Compound; Case; Theory; Remark; Initial-state Bader charge of Zn (no core hole) [e]; Zn Bader charge (core-hole state, incl. hole charge) [e]
clean wz-ZnO(10-10) surface; "surface Zn atom (bonded to 3 O, and to N of the adsorbate; level with the adsorbate-free surface's top heavy atom; Zn-O 1.94 to 2.06 Å, Zn-adsorbate N 2.03 Å) beside the adsorbed product of the step Hf(NMe2)4 → Hf(NMe2)3* + NMe2*, coverage 0.75 per nm²"; r2SCAN on r2SCAN+rVV10 geometries; the product may have lower forms; 1.23; 1.79